DFT results

formula	symmetry	method	remark	result
rhombohedral Ta-W-Al compound TaW6Al	R-3m, rhombohedral	PET-OMat-S (machine-learned potential)	-	G_VRH 90.34 GPa; E_VRH 242.3 GPa; c11 400.0 GPa; c12 196.1 GPa; c13 167.3 GPa; c33 422.4 GPa
Na2LiAg3C6	R32	PET-OMat-S+D3(BJ) (machine-learned potential)	without LO-TO splitting	highest optical phonon frequency at Γ 1976 cm⁻¹